Calculated properties

[r²SCAN+rVV10] RbNa2Au3As2 [R-3m, no. 166]: elastic constant (C11) = 54.2 GPa, elastic constant (C12) = 27.6 GPa, elastic constant (C13) = 25.0 GPa, elastic constant (C33) = 61.8 GPa, elastic constant (C44) = 22.8 GPa, elastic constant (C14) = -5.2 GPa
[r²SCAN] Zr3FeIr2Ga2Al [Cm, no. 8]: magnetisation = 0.15 T, spin polarisation at Fermi level = -73 %
[r²SCAN+rVV10] RbAg2ThCl8 [P-1]: nearest neighbours (Ag–Cl) = 2.45 Å, nearest neighbours (Th–Cl) = 2.67 Å, nearest neighbours (Rb–Cl) = 3.27 Å
[r²SCAN+rVV10] PtRhTe6 [R-3, no. 148]: interband ε2 (0.5 eV) = 50, interband ε2 (0.75 eV) = 39, interband ε2 (1 eV) = 44, interband ε2 (1.25 eV) = 39, interband ε2 (1.5 eV) = 34, interband ε2 (2 eV) = 30
[r²SCAN] Pd6Cu5Se [Immm, no. 71]: colour CIELAB (L*) = 81, colour CIELAB (a*) = 0.00, colour CIELAB (b*) = 5, colour CIELAB (C*) = 5
[r²SCAN] ZrPd4Sb [Cmmm, no. 65]: absorption of a small sphere in water (400 to 700 nm) = 12 μm²/μm³, absorption of a small sphere in water (700 to 1350 nm) = 5.2 μm²/μm³
[r²SCAN] Y2Pt4CuP3 [P-4m2, no. 115]: states at the Fermi level per eV per atom of its element (Y 4d) = 0.60, states at the Fermi level per eV per atom of its element (Pt 5d) = 0.33, states at the Fermi level per eV per atom of its element (Cu 3d) = 0.15, states at the Fermi level per eV per atom of its element (P 3p) = 0.31
[r²SCAN] Y2Sc2CSb2 [I4/mmm, no. 139]: states at the Fermi level per eV per atom of its element (Y 4d) = 1.06, states at the Fermi level per eV per atom of its element (Sc 3d) = 0.67, states at the Fermi level per eV per atom of its element (C 2p) = 0.082, states at the Fermi level per eV per atom of its element (Sb 5s) = 0.005, states at the Fermi level per eV per atom of its element (Sb 5p) = 0.076
[r²SCAN] ZrWMo14 [Cmmm, no. 65]: formation energy = -0.01 eV/atom
[r²SCAN+rVV10] Ag2GeSe2S [Cmc21, no. 36]: elastic constant (C44) = 10.4 GPa, elastic constant (C55) = 13.7 GPa, elastic constant (C66) = 11.3 GPa
[r²SCAN] Ca2Cu3O5 [Immm]: hole mass (along b) = 0.85 m_e, hole mass (along c) = 0.90 m_e, hole mass (along a) = 9.6 m_e
[r²SCAN] LaGe [Cmcm, no. 63] (remark: metallic, and in good metals electrons carry most of the heat): bulk over shear modulus = 1.62, longitudinal sound speed = 4.32 km/s, transverse sound speed = 2.52 km/s, mean sound speed = 2.79 km/s, Debye temperature = 277 K, minimum lattice thermal conductivity = 0.58 W/(m K)
[r²SCAN] La3CoIn3Si2 [P-62m, no. 189]: mean Bader charge (La) = 1.35 e, mean Bader charge (Co) = -0.66 e, mean Bader charge (In) = -0.22 e, mean Bader charge (Si) = -1.37 e
[r²SCAN+U+rVV10] K4Cu3Br10 [I4/mmm, no. 139]: volume = 27.4 Å³/atom
[r²SCAN] BaPdCuSn2 [I-4m2]: resistivity times mean free path along worst axis = 16.7 ×10⁻¹⁶ Ω m²
[r²SCAN] Fe2Rh3Pd2 [Cmmm, no. 65]: volume = 14.0 Å³/atom